Simulation summary

r2SCAN, at 300 K with vibrations predicts that Au2Ti4N3 [P-3m1] has a mean atomic volume at T = 300 K (r²SCAN, lattice vibrations included) of 12.25 Å³/atom. DFT (r2SCAN) predicts that the (10-10) surface of MgPdTeO6 [P321] has a surface energy of 1.46 J/m². DFT (r2SCAN) gives C2O2W3 [R-3m, #166] a V/N of 11.1 Å³/atom. DFT (r2SCAN) predicts that CGa2NiW3(110) surface [Fd-3m, #227] (no spin) has a surface energy of 2.33 J/m². DFT (r2SCAN) predicts that Re8Al9Ge7 [P4mm] has a net spin moment of 0.00 μB/atom. DFT (r2SCAN) gives scandium molybdate (Sc2Mo3O12) [R-3c, #167] a V/N of 19.1 Å³/atom. DFT (r2SCAN) gives As6KTi5 [R-3m, #166] a net spin moment of 0.00 μB/atom. r2SCAN0 predicts that Mg2SiO4 [Fd-3m] has a net spin moment of 0.00 μB/atom. r2SCAN+rVV10 predicts that Cs18Br19 [P2/m] has a calculated band gap of 2.46 eV. PBEsol, Reuss's bound at 300 K gives O11Ti6 [C2/m, #12] a Reuss-averaged bulk modulus at 300 K (PBEsol) of 164.1 GPa. DFT (r2SCAN) gives Ac3Cr4La8N20Th [P4, #75] a ρ of 7.72 g cm⁻³, a ΔE vs. competing phases of -4 meV per atom, a cohesive energy of the solid of 5.80 eV/atom and a DOS(E_F) of 0.19 per eV per atom. DFT-PBEsol predicts that Mo6NbSe8 [P1, #1] has a shear modulus of 37 GPa and a modulus of elasticity of 94 GPa. the study of adsorption in HSE06 (starting from r2SCAN's structures) predicts that AgCuS4SiZn(120) surface [P21/c, #14] has a ΔE_ads(CO) at the HSE06 level of -0.52 eV. DFT (r2SCAN) predicts that Pd4SiZn3 [Im-3m, #229] has a ρ of 9.75 g cm⁻³, a ΔE vs. competing phases of 43 meV per atom, a cohesive energy of the solid of 3.71 eV/atom and a DOS(E_F) of 0.34 per eV per atom. RPA, on RPBE's structures gives MnP-type rhodium monoarsenide(011) surface (sites: 1) a ΔE_O* (RPA) of 1.48 eV, an OH adsorption energy E_ads calculated within the random-phase approximation (RPA) of 0.40 eV and an adsorption energy difference (O minus OH) in the random phase approximation of 1.08 eV. DFT (r2SCAN) gives GaSi5Ta3(021) surface [C2, #5] a surface energy of 2.23 J/m². r2SCAN+rVV10 predicts that O2Te4V3 [C2/m, #12] has a calculated band gap of 0.00 eV. DFT (r2SCAN) predicts that In4Nb7Mo5O24 [P21/m] has a bulk modulus B_0 of 82 GPa. hybrid DFT (HSE06) gives Y2MgPdO6 [P21/c] a calculated direct gap E_g^dir of 3.48 eV. DFT (r2SCAN) predicts that F6LuTl(01-12) surface [R-3, #148] (remark: may be polar) has a surface energy of 1.15 J/m². r2SCAN+rVV10 predicts that BCdHf [P-3m1, #164] has a shear modulus of 63 GPa and a modulus of elasticity of 163 GPa. DFT (r2SCAN) predicts that AcNNdO [P4/mmm, #123] has a V/N of 18.3 Å³/atom. DFT (LDA) gives IrSiY [Pnma, #62] (compare: mixture) a volume V calculated within the local density approximation (LDA) of 17.15 Å³/atom and a LDA formation energy of -1.124 eV/atom. DFT (r2SCAN) gives O6Tl2W [P2/c, #13] a ρ of 9.67 g cm⁻³, a ΔE vs. competing phases of 32 meV per atom and a cohesive energy of the solid of 4.67 eV/atom.